Crystal, Case, Method, Remark, Result
polar o-phase (Pca21) Hf0.5Zr0.5O2 (011) film with 8 layers of metal ions and vacuum on both sides, "polar axis c, Hf and Zr in alternate planes, with 1 × (O²⁻ added on the positive face and O²⁻ taken off on the negative face) per 37 Å² cell", r2SCAN+rVV10, "not checked against measurements; includes the effect of the field from its faces' net charge; it may have no barrier to the lower form; rough, as the bare film leaves this phase; only metastable", total-energy difference from the pristine slab per charge pair introduced at the surfaces (negative = stabilizing) 1.628 eV
polar o-phase (Pca21) HfO2 (111) film with 5 layers of metal ions and vacuum on both sides, "P ∥ c, 2 H2O(ads) per face, 45 Å² cell", r2SCAN+rVV10, this method missed its lab check; includes the effect of the field from its faces' net charge, "average adsorption energy E_ads per H2O molecule, referenced to the clean slab (negative if favourable) -1.578 eV"